| crystal | symmetry | system | experiment | functional | result |
|---|---|---|---|---|---|
| Pd₅Cu₄Te₈ | R3m, rhombohedral | nonmagnetic calculation | - | r2SCAN+rVV10 | ρ 8.29 g/cm3; cohesive energy E_c 3.63 eV atom⁻¹; density of states at the Fermi energy 0.611 per eV per atom |
| TiO₂ | P4₂/n, tetragonal | - | TiO2 (phase not stated): density = 4.2 g/cm³ (300 K), cohesive energy = 1916 kJ/mol (atomization enthalpy from thermochemical formation enthalpies) | DFT-r2SCAN | ρ 3.11 g/cm3; energy above the lowest-energy combination of other phases 147 meV atom⁻¹; cohesive energy E_c 6.63 eV atom⁻¹ |
| Zn2MoSiN4 | P1 | - | - | DFT-r2SCAN | ρ 5.74 g/cm3; energy above the lowest-energy combination of other phases 177 meV atom⁻¹; cohesive energy E_c 4.58 eV atom⁻¹ |
| BaMgVF6 | P2/m | - | - | r2SCAN+U | ρ 4.18 g/cm3; energy above the lowest-energy combination of other phases 41 meV atom⁻¹ |
| GaSc₃N₄ | R3m, rhombohedral | - | - | DFT-r2SCAN | ρ 4.66 g/cm3; energy above the lowest-energy combination of other phases 134 meV atom⁻¹; cohesive energy E_c 5.92 eV atom⁻¹ |
| MgCuOF₂ | Cc, monoclinic | - | - | DFT-r2SCAN | ρ 4.37 g/cm3; energy above the lowest-energy combination of other phases 241 meV atom⁻¹; cohesive energy E_c 4.41 eV atom⁻¹ |
| ThC | Cm, monoclinic | - | ThC (Fm-3m): cohesive energy = 1435 kJ/mol, or 7.436 eV per atom (heats of formation); ThC (NaCl type, Fm-3m): density = 10.67 g/cm³ (x-ray) | DFT-r2SCAN | ρ 10.54 g/cm3; cohesive energy E_c 7.16 eV atom⁻¹; density of states at the Fermi energy 0.323 per eV per atom |
| ScLa₃Ge₃ | Pnma, orthorhombic | - | - | DFT-r2SCAN | ρ 5.48 g/cm3; energy above the lowest-energy combination of other phases 81 meV atom⁻¹; cohesive energy E_c 4.81 eV atom⁻¹; density of states at the Fermi energy 0.07 per eV per atom |
| TaTiN₃ | Pcca, orthorhombic | - | - | DFT-r2SCAN | ρ 8.12 g/cm3; energy above the lowest-energy combination of other phases 44 meV atom⁻¹; cohesive energy E_c 6.83 eV atom⁻¹ |
| InTbSiO₅ | P2₁/c, monoclinic | - | - | r2SCAN+rVV10 | ρ 6.64 g/cm3; energy above the lowest-energy combination of other phases 18 meV atom⁻¹ |
| Cu₂NiGeP₄ | P1, triclinic | - | - | r2SCAN+rVV10 | ρ 5.13 g/cm3; energy above the lowest-energy combination of other phases 53 meV atom⁻¹; cohesive energy E_c 4.12 eV atom⁻¹; density of states at the Fermi energy 0.20 per eV per atom |
| Sr4ScTaO8 | Cmmm | - | - | DFT-r2SCAN | ρ 5.70 g/cm3; energy above the lowest-energy combination of other phases 13 meV atom⁻¹; cohesive energy E_c 6.33 eV atom⁻¹ |
| Ge₂WO₇ | C222₁, orthorhombic | - | - | r2SCAN+rVV10 | ρ 7.36 g/cm3; energy above the lowest-energy combination of other phases 90 meV atom⁻¹; cohesive energy E_c 5.63 eV atom⁻¹ |
| ZnHfO3 | Pc | - | - | DFT-r2SCAN | ρ 8.47 g/cm3; energy above the lowest-energy combination of other phases 28 meV atom⁻¹; cohesive energy E_c 6.18 eV atom⁻¹ |
| NbFeBa₄O₈ | P2₁/c, monoclinic | - | - | r2SCAN+U | ρ 5.81 g/cm3; energy above the lowest-energy combination of other phases -17 meV atom⁻¹ |
| CaInO₅As | P2₁/c, monoclinic | - | - | r2SCAN+U+rVV10 | ρ 5.07 g/cm3 |